amorphous phase of In-Ga-Zn-O with 1:3:6 cation stoichiometry, In atom (neighbours O at 2.06, 2.09, 2.11, 2.16 and 2.18 Å; nearest metal Zn at 3.07 Å), quenched structure 8, no defects by r2SCAN ΔSCF (remark: not checked against measurements; a learned potential made the glass) -> In 3d core-level binding energy shift relative to the In average in the defect-free film 0.06 eV
amorphous phase of In-Ga-Zn-O with 3:2:1 cation stoichiometry, In atom (neighbours O at 2.08, 2.10, 2.12 and 2.15 Å; H at 1.98 Å; nearest metal Zn at 2.82 Å; 1.98 Å from the defect) at an O vacancy holding one H (charge +1; as H on metal; the missing O was bonded to 2 In, 1 Ga and 1 Zn; nearest metals In at 2.0 Å, In at 2.1 Å, Ga at 2.7 Å, Zn at 2.9 Å and Zn at 3.0 Å) by LAK ΔSCF on r2SCAN geometries (remark: not checked against measurements; a learned potential made the glass; without the cell's charged background, about 0.2 eV higher per unit of positive charge) -> In 3d core-level binding energy shift relative to the In average in the defect-free film -0.29 eV
amorphous phase of In-Ga-Zn-O with 3:1:2 cation stoichiometry, In atom (neighbours O at 2.11, 2.13, 2.16, 2.22, 2.33 and 2.39 Å; nearest metal Ga at 2.90 Å; 3.64 Å from the defect) at an O vacancy (charge +2; the missing O was bonded to 1 In, 2 Ga and 1 Zn; nearest metals Zn at 2.2 Å, Ga at 2.3 Å, Ga at 2.4 Å, In at 2.5 Å and Zn at 3.4 Å) by r2SCAN ΔSCF (remark: not checked against measurements; a learned potential made the glass; without the cell's charged background, about 0.2 eV higher per unit of positive charge) -> In 3d core-level binding energy shift relative to the In average in the defect-free film 0.15 eV
amorphous In-Zn-O with In:Zn = 2:1, In atom (neighbours O at 2.03, 2.07, 2.15, 2.21 and 2.33 Å; nearest metal In at 3.10 Å; 2.47 Å from the defect) at an O vacancy (charge +2; the missing O was bonded to 3 In; nearest metals In at 1.9 Å, In at 2.2 Å, In at 2.5 Å, In at 3.0 Å and In at 3.2 Å) by LAK ΔSCF on r2SCAN geometries (remark: not checked against measurements; a learned potential made the glass; without the cell's charged background, about 0.2 eV higher per unit of positive charge) -> In 3d core-level binding energy shift relative to the In average in the defect-free film 0.25 eV
amorphous In-Ga oxide (In:Ga = 1:1), In atom (with a share of the trapped electrons; neighbours O at 2.15, 2.15, 2.16 and 2.32 Å; nearest metal Ga at 2.96 Å; 1.74 Å from the defect) at an O vacancy (charge 0; the missing O was bonded to 3 In and 1 Ga; nearest metals In at 1.7 Å, Ga at 1.8 Å, In at 2.2 Å, In at 2.6 Å and Ga at 3.0 Å) by r2SCAN ΔSCF (remark: not checked against measurements; a learned potential made the glass) -> In 3d core-level binding energy shift relative to the In average in the defect-free film -0.81 eV
amorphous In-Zn-O with In:Zn = 5:1, In atom (neighbours O at 2.03, 2.03, 2.16, 2.21 and 2.30 Å; nearest metal In at 3.11 Å; 2.54 Å from the defect) at interstitial H (charge +1; as a hydroxyl; nearest metals In at 2.5 Å, In at 2.6 Å, In at 2.7 Å, In at 2.8 Å and Zn at 2.9 Å) by LAK ΔSCF on r2SCAN geometries (remark: not checked against measurements; a learned potential made the glass; without the cell's charged background, about 0.2 eV higher per unit of positive charge) -> In 3d core-level binding energy shift relative to the In average in the defect-free film 0.35 eV
amorphous In2O3, In atom (with a share of the trapped electrons; neighbours O at 2.07, 2.12, 2.17 and 2.50 Å; nearest metal In at 2.89 Å; 1.9 Å from the defect) at an O vacancy with one H 3.3 Å away (charge -1; as H on metal; the missing O was bonded to 3 In; the metals nearest to the vacant site are In at 1.4 Å, In at 1.9 Å, In at 2.3 Å, In at 3.1 Å and In at 3.8 Å) by LAK ΔSCF on r2SCAN geometries (remark: not checked against measurements; a learned potential made the glass; metals trap two of the electrons, and in HSE06 such forms are almost never as stable as charge +1; without the cell's charged background, about 0.2 eV higher per unit of positive charge) -> In 3d core-level binding energy shift relative to the In average in the defect-free film -0.42 eV
amorphous phase of In-Ga-Zn-O with 10:1:1 cation stoichiometry, In atom (neighbours O at 2.13, 2.15, 2.16 and 2.17 Å; H at 1.86 Å; nearest metal In at 3.30 Å; 1.86 Å from the defect) at an O vacancy holding one H (charge -1; as H on metal; the missing O was bonded to 4 In; nearest metals In at 2.0 Å, In at 2.4 Å, Zn at 2.6 Å, In at 2.8 Å and In at 2.8 Å) by LAK ΔSCF on r2SCAN geometries (remark: not checked against measurements; a learned potential made the glass; it may ionize in a larger cell; metals trap two of the electrons, and in HSE06 such forms are almost never as stable as charge +1; includes a lasting rearrangement of the glass; without the cell's charged background, about 0.2 eV higher per unit of positive charge) -> In 3d core-level binding energy shift relative to the In average in the defect-free film 0.38 eV
amorphous phase of In-Ga-Zn-O with 5:1:6 cation stoichiometry, nearest metal to an H on metal at an O vacancy holding two H (charge 0) by r2SCAN ΔSCF (remark: not checked against measurements; a learned potential made the glass; most sites include a lasting rearrangement of the glass) -> mean shift in In 3d core-electron binding energy (ΔCEBE) across 4 sites where the atom is indium, measured from that element's average in the defect-free film 0.00 eV, lower end of the range of In 3d binding-energy shifts ΔE_b at 4 In sites (zero at the In mean of the film without defects) -0.17 eV, highest indium 3d binding-energy shift among the 4 sites occupied by indium, with that element's mean in the defect-free film taken as zero 0.11 eV, 1σ spread of the In 3d core-level binding-energy shift over 4 sites where that atom is In 0.13 eV
amorphous In-Zn-O with In:Zn = 1:1, In atom (with a share of the trapped electrons; neighbours O at 2.13, 2.14, 2.15 and 2.45 Å; nearest metal Zn at 2.76 Å; 1.9 Å from the defect) at an O vacancy (charge 0; the missing O was bonded to 1 In and 2 Zn; nearest metals Zn at 1.4 Å, Zn at 1.7 Å, In at 1.9 Å, Zn at 3.4 Å and Zn at 3.5 Å) by HSE06 ΔSCF on r2SCAN geometries (remark: not checked against measurements; a learned potential made the glass) -> In 3d core-level binding energy shift relative to the In average in the defect-free film 0.07 eV
bilayer of a-HfO₂ on top of a-In₂O₃, In atom (bonded to 5 O at 2.11 to 2.34 Å; 2.8 Å from the defect's centre; 3.4 Å into the amorphous In2O3 from the interface) at an O vacancy with 2 N in place of 2 O beside it (charge +5; spin moment 1 μB; 0.7 Å into the amorphous In2O3 from the interface) in a stack by PBEsol ΔSCF on HSE06 geometries (remark: atoms' shifts narrowly missed their lab check; one small model of the interface; the mean of any spin-split line; includes a wider rearrangement of the stack; an unsure alignment; atoms move off their sites; the defect has rebonded away from its first site) -> ΔE_B(In 3d) referenced to the average line position inside the a-In₂O₃ layer without the defect 0.59 eV
amorphous In-Ga-Zn oxide (In:Ga:Zn = 4:1:1), In atom (with a share of the trapped electrons; neighbours O at 2.17, 2.19, 2.19 and 2.27 Å; nearest metal In at 2.99 Å; 1.89 Å from the defect) at an O vacancy with one H 2.9 Å away (charge -1; as H on metal; the missing O was bonded to 3 In and 1 Zn; the metals nearest to the vacant site are In at 1.9 Å, In at 2.1 Å, Zn at 2.2 Å, In at 2.2 Å and In at 3.6 Å) by LAK ΔSCF on r2SCAN geometries (remark: not checked against measurements; a learned potential made the glass; it may ionize in a larger cell; metals trap two of the electrons, and in HSE06 such forms are almost never as stable as charge +1; without the cell's charged background, about 0.2 eV higher per unit of positive charge) -> In 3d core-level binding energy shift relative to the In average in the defect-free film -0.59 eV
reduced-density amorphous InGaZnO₄ (ρ = 5.53 g cm⁻³), In atom (with a share of the trapped electrons; neighbours O at 2.11, 2.13, 2.38 and 2.56 Å; nearest metal In at 2.81 Å; 1.45 Å from the defect) at an O vacancy with one H 2.2 Å away (charge -1; as H on metal; the missing O was bonded to 2 In and 1 Ga; the metals nearest to the vacant site are In at 1.4 Å, In at 1.9 Å, Ga at 2.9 Å, Zn at 3.0 Å and Ga at 3.1 Å) by HSE06 ΔSCF on r2SCAN geometries (remark: not checked against measurements; a learned potential made the glass; it may ionize in a larger cell; metals trap two of the electrons, and in HSE06 such forms are almost never as stable as charge +1; without the cell's charged background, about 0.2 eV higher per unit of positive charge) -> In 3d core-level binding energy shift relative to the In average in the defect-free film -0.62 eV
amorphous phase of In-Ga-Zn-O with 1:4:1 cation stoichiometry, In atom (neighbours O at 2.03, 2.15, 2.16, 2.18, 2.32 and 2.34 Å; nearest metal Ga at 2.97 Å; 2.87 Å from the defect) at interstitial H (charge +1; as a hydroxyl; nearest metals Ga at 2.2 Å, Zn at 2.4 Å, Ga at 2.7 Å, In at 2.8 Å and In at 2.9 Å) by LAK ΔSCF on r2SCAN geometries (remark: not checked against measurements; a learned potential made the glass; without the cell's charged background, about 0.2 eV higher per unit of positive charge) -> In 3d core-level binding energy shift relative to the In average in the defect-free film 0.03 eV
amorphous In-Ga-O with In:Ga = 1:2, In atom (with a share of the trapped electrons; neighbours O at 2.15, 2.23, 2.25 and 2.31 Å; nearest metal Ga at 2.74 Å; 1.59 Å from the defect) at an O vacancy (charge 0; the missing O was bonded to 1 In and 2 Ga; nearest metals In at 1.6 Å, Ga at 1.7 Å, Ga at 2.4 Å, Ga at 3.2 Å and Ga at 3.7 Å) by HSE06 ΔSCF on r2SCAN geometries (remark: not checked against measurements; a learned potential made the glass) -> In 3d core-level binding energy shift relative to the In average in the defect-free film -0.17 eV
bilayer of a-SiO₂ on top of a-InGaZnO₄, In atom (bonded to 5 O at 1.98 to 2.42 Å; 4.8 Å from the defect's centre; 0.6 Å into the amorphous SiO2 from the interface) at an O vacancy with added S (charge +6; 2.8 Å into the amorphous InGaZnO4 from the interface) in a stack by PBEsol ΔSCF on HSE06 geometries (remark: atoms' shifts narrowly missed their lab check; one small model of the interface; includes a wider rearrangement of the stack; an unsure alignment; atoms move off their sites; the passivant doesn't stay bonded at the defect) -> In 3d CLS vs. the same atom with the defect absent 1.14 eV, In 3d core-level shift in the initial-state approximation, with respect to the same atom in the absence of the defect 1.10 eV, In 3d chemical shift due to final-state effects, relative to the same atom in the defect-free system 0.04 eV
amorphous phase of In-Ga-Zn-O with 2:3:1 cation stoichiometry, In atom (with a share of the trapped electrons; neighbours O at 2.12, 2.22, 2.30 and 2.40 Å; nearest metal Ga at 2.75 Å; 1.8 Å from the defect) at an O vacancy (charge 0; the missing O was bonded to 1 In, 1 Ga and 1 Zn; nearest metals In at 1.8 Å, Ga at 2.0 Å, Zn at 2.2 Å, In at 3.3 Å and In at 3.5 Å) by r2SCAN ΔSCF (remark: not checked against measurements; a learned potential made the glass; includes a lasting rearrangement of the glass) -> In 3d core-level binding energy shift relative to the In average in the defect-free film 0.07 eV
bilayer of a-Al₂O₃ on top of a-In₃GaZn₂O₈, In atom (bonded to 4 O at 2.01 to 2.18 Å; 2.3 Å from the defect's centre; 1.1 Å into the amorphous In3GaZn2O8 from the interface) at an O vacancy (charge +2; 0.6 Å into the amorphous In3GaZn2O8 from the interface) in a stack by HSE06 ΔSCF (remark: atoms' shifts narrowly missed their lab check; one small model of the interface; includes a wider rearrangement of the stack; atoms move off their sites) -> In 3d CLS vs. the same atom with the defect absent 0.82 eV
amorphous phase of In-Ga-Zn-O with 2:2:1 cation stoichiometry, In atom (with a share of the trapped electrons; neighbours O at 2.07, 2.26, 2.37 and 2.56 Å; nearest metal In at 2.82 Å; 3.34 Å from the defect) at interstitial H (charge -1; as a hydroxyl; nearest metals In at 2.6 Å, Ga at 2.7 Å, In at 2.8 Å, Ga at 2.8 Å and In at 2.8 Å) by r2SCAN ΔSCF (remark: not checked against measurements; a learned potential made the glass; metals trap two of the electrons, and in HSE06 such forms are almost never as stable as charge +1; includes a lasting rearrangement of the glass; without the cell's charged background, about 0.2 eV higher per unit of positive charge) -> In 3d core-level binding energy shift relative to the In average in the defect-free film -0.46 eV
amorphous In-Ga-O with In:Ga = 2:1, In atom (with a share of the trapped electrons; neighbours O at 2.18, 2.23, 2.24, 2.29 and 2.47 Å; nearest metal In at 2.87 Å; 3.51 Å from the defect) at interstitial H (charge -1; as a hydroxyl; nearest metals Ga at 2.4 Å, In at 2.5 Å, In at 2.7 Å, In at 2.7 Å and In at 2.8 Å) by r2SCAN ΔSCF (remark: not checked against measurements; a learned potential made the glass; metals trap two of the electrons, and in HSE06 such forms are almost never as stable as charge +1; without the cell's charged background, about 0.2 eV higher per unit of positive charge) -> In 3d core-level binding energy shift relative to the In average in the defect-free film -0.16 eV
amorphous phase of In-Ga-Zn-O with 4:2:3 cation stoichiometry, metal with a share of the trapped electrons at an O vacancy holding one H (charge -1; with two electrons trapped on metals) by LAK ΔSCF on r2SCAN geometries (remark: not checked against measurements; a learned potential made the glass; without the cell's charged background, about 0.2 eV higher per unit of positive charge; most sites may ionize in a larger cell; some sites include a lasting rearrangement of the glass; most sites are probably less stable than at charge +1) -> site-averaged In 3d CLS in 3-fold oxygen coordination (9 sites, site BE minus mean In BE in the defect-free film) -0.44 eV, site-averaged In 3d CLS in 4-fold oxygen coordination (10 sites, site BE minus mean In BE in the defect-free film) -0.44 eV, site-averaged In 3d CLS in 5-fold oxygen coordination (5 sites, site BE minus mean In BE in the defect-free film) -0.59 eV
amorphous phase of In-Ga-Zn-O with 1:1:2 cation stoichiometry, In atom (with a share of the trapped electrons; neighbours O at 2.14, 2.20, 2.31 and 2.34 Å; nearest metal Zn at 2.75 Å; 1.69 Å from the defect) at an O vacancy with one H 4.3 Å away (charge -1; as H on metal; the missing O was bonded to 2 In and 2 Zn; the metals nearest to the vacant site are In at 1.7 Å, Zn at 1.9 Å, Zn at 2.0 Å, Zn at 2.6 Å and Zn at 3.3 Å) by r2SCAN ΔSCF (remark: not checked against measurements; a learned potential made the glass; it may ionize in a larger cell; metals trap two of the electrons, and in HSE06 such forms are almost never as stable as charge +1; includes a lasting rearrangement of the glass; without the cell's charged background, about 0.2 eV higher per unit of positive charge) -> In 3d core-level binding energy shift relative to the In average in the defect-free film -0.21 eV
bilayer of a-HfO₂ on top of a-InGaZn₄O₇, In atom (bonded to 5 O at 2.11 to 2.20 Å; 5.0 Å from the defect's centre; 2.9 Å into the amorphous InGaZn4O7 from the interface) at an O vacancy with added 2 H (charge +4; 2.0 Å into the amorphous InGaZn4O7 from the interface) in a stack by r2SCAN ΔSCF on HSE06 geometries (remark: atoms' shifts narrowly missed their lab check; one small model of the interface; includes a wider rearrangement of the stack; the passivant doesn't stay bonded at the defect) -> In 3d CLS vs. the same atom with the defect absent 0.80 eV
amorphous phase of In-Ga-Zn-O with 5:1:3 cation stoichiometry, In atom (with a share of the trapped electrons; neighbours O at 2.15, 2.16, 2.35 and 2.35 Å; nearest metal Zn at 2.96 Å; 1.63 Å from the defect) at an O vacancy with one H 3.8 Å away (charge -1; as H on metal; the missing O was bonded to 1 Ga and 2 Zn; the metals nearest to the vacant site are In at 1.6 Å, In at 1.8 Å, Zn at 1.9 Å, Zn at 3.5 Å and In at 3.6 Å) by LAK ΔSCF on r2SCAN geometries (remark: not checked against measurements; a learned potential made the glass; it may ionize in a larger cell; metals trap two of the electrons, and in HSE06 such forms are almost never as stable as charge +1; without the cell's charged background, about 0.2 eV higher per unit of positive charge) -> In 3d core-level binding energy shift relative to the In average in the defect-free film -0.41 eV
amorphous In-Zn-O with In:Zn = 1:2, In atom (neighbours O at 2.05, 2.13, 2.14, 2.17 and 2.26 Å; nearest metal Zn at 3.18 Å; 2.47 Å from the defect) at interstitial H (charge +1; as a hydroxyl; nearest metals In at 2.5 Å, In at 2.5 Å, In at 2.6 Å, In at 2.7 Å and In at 3.5 Å) by LAK ΔSCF on r2SCAN geometries (remark: not checked against measurements; a learned potential made the glass; includes a lasting rearrangement of the glass; without the cell's charged background, about 0.2 eV higher per unit of positive charge) -> In 3d core-level binding energy shift relative to the In average in the defect-free film 0.22 eV
amorphous In-Zn oxide (In:Zn = 1:3), In atom (with a share of the trapped electrons; neighbours O at 2.03, 2.17 and 2.18 Å; nearest metal Zn at 2.51 Å; 3.35 Å from the defect) at interstitial H (charge -1; as a hydroxyl; nearest metals Zn at 2.5 Å, Zn at 2.6 Å, Zn at 2.7 Å, Zn at 2.7 Å and In at 2.9 Å) by r2SCAN ΔSCF (remark: not checked against measurements; a learned potential made the glass; it may ionize in a larger cell; metals trap two of the electrons, and in HSE06 such forms are almost never as stable as charge +1; includes a lasting rearrangement of the glass; without the cell's charged background, about 0.2 eV higher per unit of positive charge) -> In 3d core-level binding energy shift relative to the In average in the defect-free film -0.46 eV
amorphous Al2O3 on amorphous InGaZn4O7, In atom (bonded to 6 O at 2.15 to 2.41 Å; bonded to the added O; 0.6 Å into the amorphous InGaZn4O7 from the interface) at interstitial O (charge 0; 2.5 Å into the amorphous InGaZn4O7 from the interface) in a stack by r2SCAN ΔSCF on HSE06 geometries (remark: atoms' shifts narrowly missed their lab check; one small model of the interface; includes a wider rearrangement of the stack; atoms move off their sites) -> In 3d CLS vs. the same atom with the defect absent -0.08 eV
zinc-blende InP (F-43m), Cd on In's site next to a vacancy of P, charge 0, atom: In with 3 P at 2.61 to 2.67 Å and 1 In at 3.19 Å, 2.1 Å from the defect by r2SCAN ΔSCF (remark: such values missed their lab check, which had only other elements; one k-point can split like atoms by about 0.3 eV) -> In 3d core-level binding energy shift from the defect-free crystal -0.05 eV, In 3d initial-state CLS vs. defect-free bulk 0.12 eV, final-state contribution to the In 3d core-level shift relative to the perfect crystal -0.17 eV
bilayer of a-HfO₂ on top of a-InGaZnO₄, In atom (bonded to 4 O at 2.03 to 2.12 Å; 3.4 Å from the defect's centre; 5.6 Å into the amorphous InGaZnO4 from the other interface) at an O vacancy (charge +2; 6.3 Å into the amorphous InGaZnO4 from the interface) in a stack by HSE06 ΔSCF (remark: atoms' shifts narrowly missed their lab check; one small model of the interface; includes a wider rearrangement of the stack; atoms move off their sites) -> ΔE_B(In 3d) referenced to the average line position inside the a-InGaZnO₄ layer without the defect 1.03 eV
GaN, Al(Ga)-In(Ga) complex, charge 0, atom: In with 4 N at 2.11 Å, part of the defect by r2SCAN ΔSCF (remark: such values missed their lab check, which had only other elements) -> In 3d BE shift referenced to the indium-on-gallium defect with charge 0 0.02 eV, initial-state term of ΔE_B(In 3d) (reference: In on the Ga site, defect charge 0) 0.01 eV, core-hole screening contribution to the In 3d binding-energy shift with respect to substitutional In_Ga with charge 0 0.01 eV